Calculated properties

ScAlN2 in C2/m, +2% uniaxial strain along [100]; DFT-PBEsol; volume 10.0 A^3/atom